First-principles data

[r2SCAN meta-GGA] monoclinic Ba3Se2O6Br2 [No. 15]: cell volume per atom = 22.3 Å³ per atom
[r2SCAN meta-GGA] Pb4Ga4GeS12 [P-421c]: linear pressure coefficient of Eg = -72.0 meV/GPa, calculated band gap volume deformation potential = 2.03 eV, calculated dE_g^dir/d ln V = 2.48 eV, B = 28.3 GPa
[r²SCAN+rVV10] monoclinic C3H7N11O2 [No. 9]: N 2p orbital occupancy per atom = 3.2, band center ε_2p − E_VBM of occupied N states = -5.33 eV
[HSE06 hybrid DFT] tetragonal Sn2Ni7GeAs2 [No. 139]: calculated electronic band gap Eg with SOC included = 0.00 eV